When AlTaSe2S2 (space group P-1) is calculated with rev-vdW-DF2 (remark: doubtful: the cell and its end members may not have kept one structure), the energy of mixing from AlTaS4 and AlTaSe4 in the P2/m structure is 4.774 meV/atom.